With DFT-r2SCAN, we obtain for HfZrN2I2 (Pmm2) (temperature: 300, carriers: holes, doping: 19) a μh (AMSET, 300 K, second-best axis) of 38 cm² V⁻¹ s⁻¹, a Fröhlich scattering fraction for holes in the impurity-free crystal at 300 K of 95 %, a hole drift mobility μ computed using AMSET at a carrier density of 10¹⁹ cm⁻³ and 300 K of 65 cm² V⁻¹ s⁻¹, a p-type conductivity at p = 10¹⁹ cm⁻³ and 300 K (AMSET) of 104 S/cm, a dimensionless figure of merit at 300 K, optimized over hole concentration, for an assumed phonon thermal conductivity of 0.15 and a deformation potential E_def of the valence band of 3.2 eV.
Calculations on CuZnPS4 (I-4) (temperature: 300, carriers: holes, doping: 19) with DFT-r2SCAN yield a μh (AMSET, 300 K, second-best axis) of 15 cm² V⁻¹ s⁻¹, a Fröhlich scattering fraction for holes in the impurity-free crystal at 300 K of 96 %, a hole drift mobility μ computed using AMSET at a carrier density of 10¹⁹ cm⁻³ and 300 K of 17 cm² V⁻¹ s⁻¹, a p-type conductivity at p = 10¹⁹ cm⁻³ and 300 K (AMSET) of 27 S/cm, a dimensionless figure of merit at 300 K, optimized over hole concentration, for an assumed phonon thermal conductivity of 0.24 and a deformation potential E_def of the valence band of 1.0 eV.
Calculations on Cs2Sn2O3 (R-3m) (temperature: 300, carriers: holes, doping: 19) with DFT-r2SCAN yield a μh (AMSET, 300 K, second-best axis) of 47 cm² V⁻¹ s⁻¹, a Fröhlich scattering fraction for holes in the impurity-free crystal at 300 K of 100 %, a Fröhlich scattering rate for holes in the pristine material at 300 K of 128.5 per ps, a hole drift mobility μ computed using AMSET at a carrier density of 10¹⁹ cm⁻³ and 300 K of 90 cm² V⁻¹ s⁻¹, a p-type conductivity at p = 10¹⁹ cm⁻³ and 300 K (AMSET) of 145 S/cm and a dimensionless figure of merit at 300 K, optimized over hole concentration, for an assumed phonon thermal conductivity of 0.09.
With DFT-r2SCAN, we obtain for CuAl2AsSe2 (I-4m2) a μh (AMSET, 300 K, second-best axis) of 55 cm² V⁻¹ s⁻¹, a Fröhlich scattering fraction for holes in the impurity-free crystal at 300 K of 92 %, a p-type conductivity at p = 10¹⁹ cm⁻³ and 300 K (AMSET) of 44 S/cm and a hole drift mobility μ computed using AMSET at a carrier density of 10¹⁹ cm⁻³ and 300 K of 27 cm² V⁻¹ s⁻¹.
With DFT-r2SCAN, we obtain for InGa2AsP2 (Imm2) (temperature: 300, carriers: holes, doping: 19) a μh (AMSET, 300 K, second-best axis) of 233 cm² V⁻¹ s⁻¹, a Fröhlich scattering fraction for holes in the impurity-free crystal at 300 K of 89 %, a Fröhlich scattering rate for holes in the pristine material at 300 K of 12.7 per ps, a hole drift mobility μ computed using AMSET at a carrier density of 10¹⁹ cm⁻³ and 300 K of 184 cm² V⁻¹ s⁻¹, a p-type conductivity at p = 10¹⁹ cm⁻³ and 300 K (AMSET) of 295 S/cm and a dimensionless figure of merit at 300 K, optimized over hole concentration, for an assumed phonon thermal conductivity of 0.32.